triclinic ZrHfO₄ in P1̄, #2, In-for-Zr substitution (In_Zr), alloy with ordered site occupancies; hybrid DFT (HSE06); distance from the In atom to its nearest neighbour, O (charge +2): 2.07 Å; displacement of the In atom from the lattice site (charge +2): 0.29 Å; distance from the In atom to its nearest neighbour, O (charge +1): 2.09 Å; displacement of the In atom from the lattice site (charge +1): 0.22 Å; distance from the In atom to its nearest neighbour, O (charge -1): 2.11 Å; displacement of the In atom from the lattice site (charge -1): 0.04 Å